Computed values

Calculations on a neutral interstitial C atom in MgLaSn [P63/mmc] (relative to the pure elements, supercell of 36 atoms) with GGA-PBEsol yield an E_f of 1.79 eV.
With PET-OMAD-S (machine-learned potential), we obtain for a neutral Sn antisite on the Sb site in La4SnSb2 [I-42d] (relative to the pure elements, supercell of 28 atoms) an E_f of 0.71 eV.
Calculations on a neutral vacant O site (site 6 of 6) in Ca4SmB3O10 [Cm] (relative to the pure elements, supercell of 36 atoms) with r²SCAN (remark: doubtful: it includes the strain energy of another functional's geometry) yield an E_f of 6.14 eV.
Calculations on the neutral Rh self-interstitial in SrRhGe2Si [I4mm] (relative to the pure elements, supercell of 25 atoms) with GGA-PBEsol yield an E_f of 0.90 eV.